Simulation summary

- an N dangling bond (backed by two Si) with added H near the interface of Si3N4 on the polar faces of GaN, 3.3 Å into the amorphous Si3N4 from interface 1, the Ga face, (0001), of GaN against Si3N4: r2SCAN (remark: one site in one model; this method missed its lab check) N-H bond length (charge state 0) 1.012 Å, harmonic N-H stretch wavenumber (charge state 0) 3518 cm-1, anharmonic N-H stretch wavenumber (charge state 0) 3350 cm-1, harmonic N-D stretch wavenumber (charge state 0) 2571 cm-1, anharmonic N-D stretch wavenumber (charge state 0) 2481 cm-1